Simulation summary

According to r2SCAN, Sc on Ga's site in ZnInGaO4 (R3m) (ordered model, neutral) has a shortest Sc–O distance around Sc (×3) of 2.01 Å, a spring constant along the Sc–O axis for each of the 3 nearest O atoms of 9.2 eV/Å², a 4th to 5th shortest Sc–O interatomic distance of 2.07 Å and a radial spring constant between scandium and the 4th to 5th closest oxygen atoms of 5.3 eV/Å².